Calculated properties

NbIr2Te6 (space group C2/m)
functional: r2SCAN+rVV10
DOS at the Fermi level: 0.46 per eV per atom

Pd4Ni5Co2 (space group No. 12)
functional: r²SCAN
DOS at the Fermi level: 0.90 per eV per atom

CaCu3S3 (space group R-3)
functional: r²SCAN
DOS at the Fermi level: 0.60 per eV per atom

SnAu14Ge (space group No. 38)
functional: r²SCAN
DOS at the Fermi level: 0.27 per eV per atom

ZnIr2 (space group No. 8)
functional: r²SCAN
DOS at the Fermi level: 0.67 per eV per atom

La3Pd8Ga3 (space group C2/m)
functional: r²SCAN
DOS at the Fermi level: 0.40 per eV per atom

Y2Co3Ga5 (space group Ibam)
functional: r²SCAN
DOS at the Fermi level: 0.37 per eV per atom

WNbS4 (space group No. 6)
functional: r2SCAN+rVV10
DOS at the Fermi level: 0.36 per eV per atom

In2MgBa8 (space group No. 12)
functional: r²SCAN
DOS at the Fermi level: 0.72 per eV per atom

Ir5WSc2B2 (space group No. 127)
functional: r²SCAN
DOS at the Fermi level: 0.51 per eV per atom

SnNb4C2Te (space group No. 187)
functional: r²SCAN
DOS at the Fermi level: 0.50 per eV per atom

Sn4Ga3In8 (space group No. 115)
functional: r²SCAN
DOS at the Fermi level: 0.42 per eV per atom

Au2Cu2Ni (space group No. 12)
functional: r²SCAN
DOS at the Fermi level: 0.44 per eV per atom

PdIrV6 (space group No. 200)
functional: r²SCAN
DOS at the Fermi level: 1.06 per eV per atom

RuLa3Ca (space group No. 221)
functional: r²SCAN
DOS at the Fermi level: 0.80 per eV per atom

Pt2Ni6Ge (space group No. 12)
functional: r²SCAN
DOS at the Fermi level: 0.90 per eV per atom

InCu2Sc (space group No. 194)
functional: r²SCAN
DOS at the Fermi level: 0.57 per eV per atom

Ba2NdIrO6 (space group Fm-3m)
functional: r²SCAN
DOS at the Fermi level: 0.30 per eV per atom

Na2PaNpTe4 (space group P2/m)
functional: r2SCAN+rVV10
DOS at the Fermi level: 0.29 per eV per atom

Sn4Au3Ba2Sb (space group No. 115)
functional: r²SCAN
DOS at the Fermi level: 0.33 per eV per atom

PdCaSr2Ba (space group No. 123)
functional: r²SCAN
DOS at the Fermi level: 0.65 per eV per atom

InPt4Dy (space group No. 216)
functional: r²SCAN
DOS at the Fermi level: 0.58 per eV per atom

TiCe3Sb5 (space group No. 193)
functional: r2SCAN+rVV10
DOS at the Fermi level: 0.57 per eV per atom

LaPtCuAl2 (space group P4/nmm)
functional: r²SCAN
DOS at the Fermi level: 0.72 per eV per atom

Ca14Si19 (space group No. 167)
functional: r²SCAN
DOS at the Fermi level: 0.22 per eV per atom

FeNiSe4 (space group No. 12)
functional: r2SCAN+rVV10
DOS at the Fermi level: 0.47 per eV per atom

Au2CuLa (space group No. 15)
functional: r²SCAN
DOS at the Fermi level: 0.57 per eV per atom

GaCo5Y5 (space group No. 63)
functional: r²SCAN
DOS at the Fermi level: 0.61 per eV per atom

Ga8Au3Ca3 (space group No. 12)
functional: r²SCAN
DOS at the Fermi level: 0.27 per eV per atom

Pt7MgSb2P2 (space group No. 139)
functional: r²SCAN
DOS at the Fermi level: 0.45 per eV per atom

PaCeRb2Te4 (space group No. 10)
functional: r2SCAN+rVV10
DOS at the Fermi level: 0.29 per eV per atom

Ta2YbBa3O9 (space group No. 164)
functional: r²SCAN
DOS at the Fermi level: 0.24 per eV per atom